{"compound": "wurtzite ZnO", "space_group": "P6_3mc", "system": "substitutional arsenic on the zinc site (AsZn), defects of charge +3 at 1×10²⁰ cm⁻³, no scattering by free electrons or holes, mean over crystal directions", "method": "HSE06 (partly with r²SCAN force constants) + T-matrix and Boltzmann transport", "remark": "the same calculation in r2SCAN missed its lab check on dopants that give free carriers; the defect's scattering is probably a little low", "κph at T = 200 K [W m⁻¹ K⁻¹]": 40.1, "κph at T = 400 K [W m⁻¹ K⁻¹]": 21.3, "κph at T = 600 K [W m⁻¹ K⁻¹]": 14.7}
{"compound": "wurtzite InN", "system": "substitutional arsenic on the indium site (AsIn), defects of charge +2 at 1×10²⁰ cm⁻³, no scattering by free electrons or holes, mean over crystal directions", "method": "r²SCAN + T-matrix and Boltzmann transport", "remark": "this method missed its lab check on dopants that give free carriers; the defect's scattering is probably a little low", "κph at T = 200 K [W m⁻¹ K⁻¹]": 93.7, "κph at T = 400 K [W m⁻¹ K⁻¹]": 48.1, "κph at T = 600 K [W m⁻¹ K⁻¹]": 32.9}
{"compound": "rock-salt MgO", "system": "substitutional iron on the magnesium site (FeMg), q = +1, S = 5/2, without phonon–carrier scattering, n_def = 1×10²⁰ cm⁻³", "method": "HSE06 (partly with r²SCAN force constants) + T-matrix and Boltzmann transport", "remark": "the same calculation in r2SCAN missed its lab check on dopants that give free carriers; the defect's scattering is probably a little low; leaves out scattering by the defect's spin or reorientation", "κph at T = 200 K [W m⁻¹ K⁻¹]": 71.2, "κph at T = 400 K [W m⁻¹ K⁻¹]": 34.9, "κph at T = 600 K [W m⁻¹ K⁻¹]": 22.4}
{"compound": "monoclinic HfO2", "system": "substitutional fluorine on the oxygen site (FO), O_3c site, defect charge +1, N_def = 1×10²⁰ cm⁻³, scattering by carriers omitted, directional average", "method": "r²SCAN + T-matrix and Boltzmann transport", "remark": "this method missed its lab check on dopants that give free carriers; the defect's scattering is probably a little low; the host's anharmonic force constants fit less well than usual", "κph at T = 200 K [W m⁻¹ K⁻¹]": 20.2, "κph at T = 400 K [W m⁻¹ K⁻¹]": 9.22, "κph at T = 600 K [W m⁻¹ K⁻¹]": 6.19}
{"compound": "4H-SiC", "system": "substitutional magnesium on the carbon site (MgC), 4H, C k site, charge state +2, 2 unpaired electrons, off-site Mg, free-carrier scattering neglected, defect concentration 1×10²⁰ cm⁻³, directionally averaged", "method": "HSE06 (partly with r²SCAN force constants) + T-matrix and Boltzmann transport", "remark": "the same calculation in r2SCAN missed its lab check on dopants that give free carriers; the defect's scattering is probably a little low; leaves out scattering by the defect's spin or reorientation; may not be converged in the phonon mesh; from a small supercell, whose images affect the defect strongly", "κph at T = 200 K [W m⁻¹ K⁻¹]": 262, "κph at T = 400 K [W m⁻¹ K⁻¹]": 124, "κph at T = 600 K [W m⁻¹ K⁻¹]": 88.2}
{"compound": "wurtzite AlN", "space_group": "P6_3mc", "system": "substitutional carbon on the aluminum site (CAl), neutral, off-center C, 1 unpaired electron, defect concentration 1×10²⁰ cm⁻³, directionally averaged", "method": "HSE06 (partly with r²SCAN force constants) + T-matrix and Boltzmann transport", "remark": "the same calculation in r2SCAN missed its lab check; leaves out scattering by the defect's spin or reorientation", "κph at T = 200 K [W m⁻¹ K⁻¹]": 316, "κph at T = 400 K [W m⁻¹ K⁻¹]": 144, "κph at T = 600 K [W m⁻¹ K⁻¹]": 96.6}
{"compound": "c-Si", "system": "copper at an interstitial site (Cu_i), q = +1, defect density 1×10²⁰ cm⁻³, without phonon-carrier scattering", "method": "PBEsol (partly with r²SCAN force constants) + T-matrix and Boltzmann transport", "remark": "the same calculation in r2SCAN missed its lab check on dopants that give free carriers", "κph at T = 200 K [W m⁻¹ K⁻¹]": 94.3, "κph at T = 400 K [W m⁻¹ K⁻¹]": 51.6, "κph at T = 600 K [W m⁻¹ K⁻¹]": 36.0}
{"compound": "bixbyite In2O3", "space_group": "Ia-3", "system": "Pt on In's site, S6-symmetric In site, charge +1, no free-carrier scattering, 1e20 defects/cm³", "method": "HSE06 (partly with r²SCAN force constants) + T-matrix and Boltzmann transport", "remark": "the same calculation in r2SCAN missed its lab check on dopants that give free carriers; the defect's scattering is probably a little low", "κph at T = 200 K [W m⁻¹ K⁻¹]": 20.0, "κph at T = 400 K [W m⁻¹ K⁻¹]": 8.89, "κph at T = 600 K [W m⁻¹ K⁻¹]": 6.03}
{"compound": "diamond-cubic Ge", "space_group": "Fd-3m", "system": "gold at an interstitial site (Au_i), q = +1, defect density 1×10²⁰ cm⁻³, without phonon-carrier scattering", "method": "HSE06 (partly with r²SCAN force constants) + T-matrix and Boltzmann transport", "remark": "the same calculation in r2SCAN missed its lab check on dopants that give free carriers; rough, as an atom is too loosely held to be harmonic", "κph at T = 200 K [W m⁻¹ K⁻¹]": 35.9, "κph at T = 400 K [W m⁻¹ K⁻¹]": 22.4, "κph at T = 600 K [W m⁻¹ K⁻¹]": 16.7}
{"compound": "ZnInGaO4", "space_group": "R3m", "system": "Mg on Ga's site, ordered model, charge -1, no free-carrier scattering, 1e20 defects/cm³, averaged over directions", "method": "HSE06 (partly with r²SCAN force constants) + T-matrix and Boltzmann transport", "remark": "the same calculation in r2SCAN missed its lab check on dopants that give free carriers; the defect's scattering is probably a little low; the real, disordered material conducts heat much less well", "κph at T = 200 K [W m⁻¹ K⁻¹]": 41.9, "κph at T = 400 K [W m⁻¹ K⁻¹]": 17.2, "κph at T = 600 K [W m⁻¹ K⁻¹]": 10.8}
{"compound": "zinc-blende GaP", "space_group": "F-43m", "system": "Na on Ga's site, charge -2, no free-carrier scattering, 1e20 defects/cm³", "method": "r²SCAN + T-matrix and Boltzmann transport", "remark": "this method missed its lab check on dopants that give free carriers; the defect's scattering is probably a little low", "κph at T = 200 K [W m⁻¹ K⁻¹]": 47.9, "κph at T = 400 K [W m⁻¹ K⁻¹]": 26.8, "κph at T = 600 K [W m⁻¹ K⁻¹]": 19.2}
{"compound": "monoclinic ZrO2", "space_group": "P21/c", "system": "averaged over directions", "method": "PBEsol (partly with r²SCAN force constants) + Boltzmann transport (3- and 4-phonon and isotope scattering)", "remark": "not checked against measurements; the host's anharmonic force constants fit less well than usual", "κph at T = 200 K [W m⁻¹ K⁻¹]": 17.6, "κph at room temperature [W m⁻¹ K⁻¹]": 10.7, "κph at T = 400 K [W m⁻¹ K⁻¹]": 7.89, "κph at T = 600 K [W m⁻¹ K⁻¹]": 5.37, "experiment": "thermal conductivity = 7.1 W/(m K) (monoclinic, ceramic, 298 K, undoped)"}
{"compound": "cubic BAs", "space_group": "F-43m", "system": "interstitial Cu, charge +1, no free-carrier scattering, 1e20 defects/cm³", "method": "HSE06 (partly with r²SCAN force constants) + T-matrix and Boltzmann transport", "remark": "the same calculation in r2SCAN missed its lab check on dopants that give free carriers", "κph at T = 200 K [W m⁻¹ K⁻¹]": 215, "κph at T = 400 K [W m⁻¹ K⁻¹]": 135, "κph at T = 600 K [W m⁻¹ K⁻¹]": 108}
{"compound": "C", "space_group": "Fd-3m", "system": "substitutional cadmium (CdC), q = -2, defect density 1×10²⁰ cm⁻³, without phonon-carrier scattering", "method": "HSE06 (partly with r²SCAN force constants) + T-matrix and Boltzmann transport", "remark": "the same calculation in r2SCAN missed its lab check on dopants that give free carriers; from a small supercell, whose images affect the defect strongly", "κph at T = 200 K [W m⁻¹ K⁻¹]": 696, "κph at T = 400 K [W m⁻¹ K⁻¹]": 471, "κph at T = 600 K [W m⁻¹ K⁻¹]": 427}
{"compound": "α-Al2O3", "space_group": "R-3c", "system": "substitutional lead on the aluminum site (PbAl), defects of charge +1 at 1×10²⁰ cm⁻³, no scattering by free electrons or holes, mean over crystal directions", "method": "r²SCAN + T-matrix and Boltzmann transport", "remark": "this method missed its lab check on dopants that give free carriers; the defect's scattering is probably a little low; may not be converged in the phonon mesh", "κph at T = 200 K [W m⁻¹ K⁻¹]": 38.2, "κph at T = 400 K [W m⁻¹ K⁻¹]": 19.8, "κph at T = 600 K [W m⁻¹ K⁻¹]": 13.9}
{"compound": "zinc-blende GeSi", "system": "substitutional boron on the silicon site (BSi), ordered approximant, net defect charge -1 e, 1×10²⁶ defects/m³, e-ph scattering omitted", "method": "HSE06 (partly with r²SCAN force constants) + T-matrix and Boltzmann transport", "remark": "the same calculation in r2SCAN missed its lab check on dopants that give free carriers; the real, disordered material conducts heat much less well", "κph at T = 200 K [W m⁻¹ K⁻¹]": 156, "κph at T = 400 K [W m⁻¹ K⁻¹]": 79.9, "κph at T = 600 K [W m⁻¹ K⁻¹]": 54.3}